Calculated properties

diamond cubic Si (Fd-3m), In on Si's site next to interstitial Si, charge 0, spin 1/2, about Cs symmetry, nucleus: In with 5 Si at 2.44 to 2.79 Å, part of the defect, 2.52 Å from the atom with the most spin by DD-PBE0 on HSE06 geometries (remark: probably depends on the cell's size) → integrated spin magnetization in the atom's Voronoi volume 0.030 electrons
ZnO, Co on the Zn site (CoZn), charge 0, spin 3/2, about C3v symmetry, nucleus: Co with 4 O at 1.97 to 1.99 Å, part of the defect and with the most spin by PBEsol on HSE06 geometries (remark: not a gapped ground state in this method) → integrated spin magnetization in the atom's Voronoi volume 2.676 electrons
4H-SiC, H-H pair (H_{i}–H_{i}), 4H polytype, charge -1, spin 1/2, about C1 symmetry, nucleus: Si with 1 H at 1.81 Å and 4 C at 1.89 to 1.94 Å, 3.88 Å from the atom with the most spin by PBEsol on HSE06 geometries (remark: this charge is never the stable one) → integrated spin magnetization in the atom's Voronoi volume 0.026 electrons
beta-Si3N4 (P6_3/m), O-vacancy pair (ON–VN), charge +1, spin 1/2, on the N site with 3 Si at a mean 1.73 Å and the N site with 3 Si at a mean 1.74 Å, about Cs symmetry, nucleus: Si with 2 N at 1.76 Å, with the most spin by r²SCAN on HSE06 geometries (remark: this charge is never the stable one) → integrated spin magnetization in the atom's Voronoi volume 0.229 electrons
sinoite (Si2N2O), Zn on the Si site (ZnSi), charge 0, spin 1, about C1 symmetry, nucleus: Si with 1 O at 1.61 Å and 3 N at 1.71 to 1.73 Å, 1.73 Å from the atom with the most spin by PBEsol on HSE06 geometries → integrated spin magnetization in the atom's Voronoi volume -0.001 electrons
α-quartz SiO2 (P3_221), Hf-vacancy pair (HfSi–VO), charge +1, spin 1/2, about C1 symmetry, nucleus: Si with 3 O at 1.58 to 1.59 Å, with the most spin by DD-PBE0 on HSE06 geometries (remark: this charge is never the stable one) → integrated spin magnetization in the atom's Voronoi volume 0.448 electrons
bixbyite In2O3 (Ia-3), Cu on the In site (CuIn), charge 0, spin 1, on the In site with 6 O at a mean 2.18 Å, about S6 symmetry, nucleus: In with 6 O at 2.13 to 2.24 Å, 3.81 Å from the atom with the most spin, mean of 6 alike by DD-PBE0 on HSE06 geometries → integrated spin magnetization in the atom's Voronoi volume 0.001 electrons
baddeleyite-type HfO2, F-H pair (F_{i}–H_{i}), charge +1, spin 1/2, about C1 symmetry, nucleus: Hf with 7 O at 2.07 to 2.20 Å, 2.17 Å from the atom with the most spin by PBEsol on HSE06 geometries → integrated spin magnetization in the atom's Voronoi volume -0.012 electrons